Formula  Symmetry  Method  Result
ordered Si0.5Ge0.375Sn0.125  Pm, no. 6  PET-OMat-S (machine-learned potential)  lowest optical phonon frequency at Γ (imaginary shown as negative) 52.22 1/cm
Mg6SeTe5  R3, no. 146  PBEsol  lowest optical phonon frequency at Γ (imaginary shown as negative) 38.38 1/cm; mean high-frequency relative permittivity 5.514; mean long-wavelength refractive index 2.348; optical anisotropy Δn (ne − no) 0.029